GaGeNa (space group P4/nmm); r2SCAN+rVV10; bulk modulus 40 GPa
CsHf$_4$K$_3$Lu$_4$O$_{16}$ (space group C2/m); r2SCAN; bulk modulus 53 GPa